Computed values

Task: estimate the HSE06+D3 result for ScHTeS in Cmc21.
Answer: computed E_g (direct) 1.48 eV, density ρ 3.63 g/cc and signed distance to the hull of all other phases (positive above) 171 meV per atom

Q: What does DFT (r2SCAN) give for KBaIrH6 in P4/nmm, tetragonal?
A: The computed E_g (direct) is 3.43 eV.

Q: What does hybrid DFT (HSE06) give for α-CsReO4 in I41/amd?
A: The computed E_g (direct) is 5.87 eV.

Q: What does DFT (r2SCAN) give for Ra2ScAsO6 in Fm-3m, cubic?
A: The computed E_g (direct) is 3.11 eV.

Task: estimate the hybrid DFT (HSE06) result for GaAsO4 in C2221.
Answer: computed E_g (direct) 5.44 eV

Q: What does hybrid DFT (HSE06) give for scheelite-type HfGeO4?
A: The computed E_g (direct) is 6.40 eV, the density ρ is 8.46 g/cc and the signed distance to the hull of all other phases (positive above) is -17 meV per atom.

Task: estimate the DFT (r2SCAN) result for Ge(NH2)2 in Cmc21, orthorhombic.
Answer: computed E_g (direct) 1.40 eV

Task: estimate the hybrid DFT (HSE06) result for matlockite-type PbBrF.
Answer: computed E_g (direct) 3.59 eV, density ρ 7.32 g/cc and signed distance to the hull of all other phases (positive above) -18 meV per atom